First-principles data

carborundum (P6₃mc), substitutional Sb on the Si site at the (5,3) triple Shockley stacking fault on the (0001) plane, 4H, Zhdanov sequence towards the Si face, q = +1 by r2SCAN (VASP) → Bader charge of Sb at the site nearest the fault plane 1.7 e, d_min(Sb–C) at the site closest to the fault plane 2.060 Å, Sb off-site displacement (site nearest the fault plane) 0.00 Å, Bader charge of Sb far from the fault 1.7 e, smallest antimony–carbon separation well away from the fault 2.062 Å, Sb off-site displacement (far from the fault plane) 0.00 Å
cassiterite (tin(IV) oxide), In_Sn–Sb_Sn center, charge 0, atom: Sb with 6 O at 1.96 to 2.01 Å, part of the defect by DFT (r2SCAN) → Sb Bader charge q (ground state) 3.06 e